Within DFT-PBEsol, rhombohedral Cd4S2SeTe (R3m, No. 160) (-2% biaxial strain in the (0001) plane) is found to have a lattice constant a of 4.195 Å, a lattice constant c of 42.88 Å, a density of 5.490 g/cm³, a mean distance to the nearest neighbour of 2.561 Å, a shortest distance from Cd to its first shell of neighbours of 2.499 Å and a longest distance from Cd to its first shell of neighbours of 2.799 Å.
Within GFN1-xTB (tight binding), trigonal ordered Ge0.25Si0.75 (P3m1, No. 156) (-1% biaxial strain in the (10-10) plane) is found to have a lowest optical phonon at the zone centre (negative if imaginary) of 72.65 cm⁻¹.
orthorhombic NaNiF3 (sodium nickel fluoride) (Pnma, No. 62) was studied in DFT (r2SCAN), where its largest spin moment on one atom equals 1.740 μB. As measured, it has an ordered moment of 2.2 μB (perovskite, for Ni, neutron diffraction).
calcite calcium carbonate (R-3c, No. 167) (+0.8% biaxial strain in the (0001) plane) was studied in DFT (r2SCAN), where its electron effective mass equals 1.77 electron masses.
Within RPBE, InP (indium phosphide) (+1.5% biaxial strain in the (001) plane) is found to have a calculated smallest direct gap of 0.247 eV. Experimentally, unstrained InP (F-43m) has a band gap of 1.34 eV (298 K).
Within DFT-PBE, orthorhombic TaMo (Cmmm, No. 65) is found to have a density of 13.61 g/cm³, a mean distance to the nearest neighbour of 2.761 Å, a lattice constant a of 3.232 Å, a lattice constant b of 4.668 Å, a lattice constant c of 4.477 Å and a mean distance from the Ta site to its 8 nearest neighbours of 2.800 Å.
monoclinic ZrMo5N6 (C2/m, No. 12) was studied in DFT-PBEsol, where its volume equals 10 Å³ per atom.
Within optB88-vdW, monoclinic Zr3CN2 (C2/m, No. 12) (C2/m order with 50% unlike pairs) is found to have a density of states within about 0.4 eV of the Fermi level of 0.282 states/eV per atom.
zinc blende gallium nitride (F-43m, No. 216) (+2.4% biaxial strain in the (001) plane, other dimensions held) was studied in PBE+D3(BJ)-ATM, where its lowest optical phonon at the zone centre (negative if imaginary) equals 490.3 cm⁻¹.
ZrGe2 (Cmcm) was studied in DFT-PBE, where its density of states within about 0.2 eV of the Fermi level equals 0.250 states/eV per atom.
Within DFT-PBEsol, monoclinic tungsten trioxide (P21/c, No. 14) (-2% biaxial strain in the (001) plane) is found to have a calculated smallest direct gap of 1.366 eV. Experimentally, unstrained WO3 (P21/c) has a smallest direct gap of 3.5 eV (direct optical gap, photoelectrochemical).
Within DFT-PBE, ZrNbCN (P4/mmm) (P4/mmm order with 33% unlike pairs) is found to have a formation energy of -1.1 eV per atom.